Simulation summary

Compound; Symmetry; System; Functional; Result
ordered Zr0.5Ti0.5O2; P2/c; +2.4% biaxial strain in the (001) plane; rigid-ion Morse (force field); "strain-induced change in total energy 15.84 meV/atom; average of the two in-plane principal stresses (tension taken as positive) 8.027 GPa"
Mn3Co2O5; R-3m; -1.5% biaxial strain in the (11-20) plane; CHGNet 0.3.0 (machine-learned potential); "strain-induced change in total energy 2.174 meV/atom; average of the two in-plane principal stresses (tension taken as positive) -2.187 GPa"
ordered Ta0.5Nb0.5N; Pmm2; +2% biaxial strain in the (010) plane; PBE; "strain-induced change in total energy 18.91 meV/atom; average of the two in-plane principal stresses (tension taken as positive) 13.80 GPa"
B2 RbCl; -; +1% biaxial strain in the (110) plane, other dimensions held; PBEsol; "strain-induced change in total energy 0.641 meV/atom; average of the two in-plane principal stresses (tension taken as positive) 0.449 GPa"
3C-SiC; F-43m; +4.5% biaxial strain in the (001) plane; GFN1-xTB (tight binding); "strain-induced change in total energy 46.86 meV/atom; average of the two in-plane principal stresses (tension taken as positive) 14.26 GPa"
Al2TaNbO8; Cm; +2% biaxial strain in the (010) plane; MACE-MPA-0 (machine-learned potential); "strain-induced change in total energy 8.959 meV/atom; average of the two in-plane principal stresses (tension taken as positive) 5.613 GPa"
SnSb7; R3m; +1% uniaxial strain along [11-20], other dimensions held; SevenNet-0 (machine-learned potential); "strain-induced change in total energy 0.587 meV/atom; σ_uniaxial (tensile > 0) 0.587 GPa"
Sn2ZrPtS4Se4; -; sheet, +3% uniaxial strain in its plane, at right angles to a shortest lattice vector, other dimensions held; PBEsol; "strain-induced change in total energy 7.587 meV/atom; uniaxial stress (tension positive) 2.013 N/m"